At the DFT-PBEsol level, Ge substituting for Sb (5-fold site) in a sheet of InSb2S4F (substituted fraction x = 1/8) shows a ΔE_sub of 0.54 eV.

At the DFT (r2SCAN) level, Pb6S5Te (No. 12) shows a formation energy from the elements of -0.64 eV/atom.

According to DFT-PBEsol, CuAgSi4P6 (No. 8) has a GH of 48.09 GPa, a Hill Young's modulus EH of 124.3 GPa, a frequency of the highest optical mode at Γ in the computed cell of 520.8 cm-1, an enthalpy of mixing ΔH_mix from the Imm2 end members CuSi2P3 and AgSi2P3 of 7.262 meV atom⁻¹, a Poisson's ratio (Hill) of 0.292 and a longitudinal sound speed in the polycrystalline material of 6.809 km/s.

At the DFT-PBEsol level, the (001) intermetallic Eu5Pd2 surface (No. 15) (thickness t = 7.6 Å) shows a net magnetic moment μ of 5.12 Bohr magnetons per atom.